First-principles data

Crystal & Space group & System & Theory & Result & experimental value \\
\hline
rubidium tetrachlorochromate(II) (Rb$_{2}$CrCl$_{4}$) & I4/mmm & - & HSE12s & highest spin moment of any atom 3.664 μ_B & ordered moment 3.8 μB (K2NiF4 type, for Cr, 4.3 K, neutron scattering) \\
HgGeSe & P3m1 & Ga incorporated on the Hg sublattice, dopant: Ga, 25% & PBEsol+D3(BJ) & mean density of states in a window of roughly ±0.4 eV centred on E$_{F}$ 0.302 states/eV per atom & - \\